DFT results

Calculations on cesium thallium indium iodide (CsTlIn<sub>2</sub>I<sub>4</sub>) [P2/m] (-1% axial strain in the [010] direction) with PBEsol yield a total energy per atom referenced to zero strain of 0.112 meV/atom and a stress along the uniaxial loading direction (positive for tension) of -0.083 GPa.

Calculations on ScZrRuCu intermetallic [P4mm] with PBEsol yield a frequency of the lowest Γ-point optical mode (negative values denote imaginary frequencies) of 125.1 1/cm, a basal-plane resistivity due to electron-phonon scattering at 300 K of 27.56 μΩ·cm, a phonon-limited electrical resistivity ρ<sub>c</sub> at 300 K of 25.32 μΩ·cm, a total EPC strength λ of 0.567 and an electronic MFP λ<sub>e</sub> (T = 300 K) of 4.341 nm.

With PBEsol+SOC, we obtain for cubic perovskite BaSiO<sub>3</sub> a conduction-band effective mass of 0.24 mₑ.

Calculations on Ge1 Ru6 Si2 [P-62m] with HISS yield a DOS within ~0.2 eV of E<sub>F</sub> of 0.190 states/eV per atom.

With PET-OMAD-S+D3(BJ) (machine-learned potential), we obtain for Cd3ZnTe4 [Pm] a volume per atom of 31.4 A^3/atom.

With PET-OMat-S (machine-learned potential), we obtain for zirconium niobium nickel silicide (ZrNbNiSi<sub>3</sub>) [Amm2] a volume per atom of 15.7 A^3/atom.

With HSE06, we obtain for Cl4 F4 K1 Rb3 [Amm2] ([001], [100] shear strain component = +5.4%) a theoretical smallest direct gap of 4.784 eV, a total energy per atom referenced to zero strain of 0.648 meV/atom and a stress in shear of 0.155 GPa.

With PBEsol, we obtain for rock-salt NaH a Poisson's ratio (Voigt–Reuss–Hill average) of 0.172, a longitudinal sound speed in the polycrystalline material of 5.961 km s⁻¹, a transverse sound velocity v<sub>t</sub> of the polycrystalline aggregate of 3.753 km s⁻¹ and a Debye temperature Θ<sub>D</sub> from the average sound velocity of 513.4 K.

Measurements on unstrained PbS (Fm-3m) find a band gap of 0.4 eV (bulk). With HSE06, we obtain for galena (PbS) [Fm-3m] (+1% uniaxial strain along [110], other dimensions held) a theoretical band gap E<sub>g</sub> of 0.85 eV.

Calculations on chalcopyrite CuGaS2 [I-42d] with PBEsol yield a frequency of the lowest Γ-point optical mode (negative values denote imaginary frequencies) of 83.63 1/cm.

With PBEsol, we obtain for Sr<sub>4</sub>PtPd intermetallic [P-1] a DOS within ~0.4 eV of E<sub>F</sub> of 0.479 states/eV per atom.

With r2SCAN, we obtain for Ge1 Si1 W2 [Cmmm] a ΔH<sub>f</sub> of 0.41 eV per atom.

Calculations on Ag<sub>3</sub>AuSn<sub>2</sub> intermetallic [P-3m1] with MS0 yield a volume per atom of 19.4 A^3/atom.

With LDA, we obtain for CoMo<sub>3</sub> intermetallic [Immm] a net magnetization of 0.26 μB per atom.

With r2SCAN, we obtain for MgHfCu<sub>2</sub> intermetallic [P4/mmm] a basal-plane resistivity due to electron-phonon scattering at 300 K of 23.03 μΩ·cm, a phonon-limited electrical resistivity ρ<sub>c</sub> at 300 K of 17.09 μΩ·cm, a total EPC strength λ of 0.517 and an electronic MFP λ<sub>e</sub> (T = 300 K) of 5.854 nm.

Calculations on lithium ruthenium fluoride (LiRuF<sub>6</sub>) [P312] ((0001) in-plane biaxial strain of +2.4%, no out-of-plane cell relaxation) with HSE06 yield a frequency of the lowest Γ-point optical mode (negative values denote imaginary frequencies) of 99.40 1/cm.